Calculated properties

When CaGeO₃ perovskite (Pnma, #62) is calculated with hybrid DFT (HSE06), the calculated minimum direct band gap is 3.98 eV.

When K₂EuSiSe₅ (P2₁/c, #14) is calculated with DFT-PBE, the calculated minimum direct band gap is 0.22 eV. In experiments on it, the band gap is 2.0 eV (monoclinic).

When m-GaTe is calculated with revPBE+D3, the calculated minimum direct band gap is 0.84 eV. Experimentally, it has a band gap of 1.8 eV (layered, 0 K).

We ran HSE06, corrected for spin-orbit coupling on Li2ZnSnSe4 (Pc) and found that its calculated minimum direct band gap is 2.49 eV. Experiment gives Li2ZnSnSe4 (Pc) a band gap of 1.87 eV (monoclinic).